Computed values

Compound; Space group; Method; Result; expt.
tetragonal manganese selenide; P4/nmm, #129; HSE06; formation energy -1.0 eV per atom; MnSe (α, Fm-3m): formation enthalpy -177.9 kJ/mol (298.15 K, evaluated from high-temperature and solubility data)
rhombohedral TlAsS2; R-3m, #166; PBE; "mass density 6.08 g cm⁻³; energy above the lowest-energy combination of other phases 85 meV per atom; cohesive energy (E_coh) 2.96 eV per atom"; TlAsS2 (lorandite, P21/c): density 5.53 g/cm³ (specific gravity of mineral)
rhombohedral PtPbBr6; R-3, #148; r²SCAN+rVV10; formation energy -0.6 eV per atom; -
tetragonal UKOF5; I4mm, #107; r²SCAN+rVV10; net magnetization 0.0 μB/atom; -
tetragonal WK3O3F3; I4mm, #107; r²SCAN+rVV10; formation energy -2.7 eV per atom; -
trigonal WTi4Si3; P-31m, #162; r2SCAN; formation energy -0.7 eV per atom; -
orthorhombic HgLuKF6; Imm2, #44; r2SCAN; net magnetization 0.0 μB/atom; -
rhombohedral Ac2BaSi2O8; R-3m, #166; PBE; "mass density 6.95 g cm⁻³; energy above the lowest-energy combination of other phases 41 meV per atom; cohesive energy (E_coh) 6.47 eV per atom"; -